r2SCAN, initial state alone run on Ti3GeN2 (#194), element: N finished: mean initial-state estimate of the N 1s binding energy = 397.30 eV, range of the initial-state estimates of N 1s over the sites = 0.00 eV
r2SCAN, initial state alone run on CdSiN2 (#33), element: N finished: mean initial-state estimate of the N 1s binding energy = 394.54 eV, range of the initial-state estimates of N 1s over the sites = 0.16 eV